Formula	Space group	System	Method	Result
In2GaYN4	Pm	+2% uniaxial strain along [001]	SevenNet-l3i5 (machine-learned potential)	E_strain 2.485 meV per atom; uniaxial stress (+ tensile, − compressive) 2.615 GPa
Cs2S3	Cmc21	+5.4% shear strain between [010] and [001]	r2SCAN+rVV10	E_strain 2.075 meV per atom; shear stress σ_s 0.368 GPa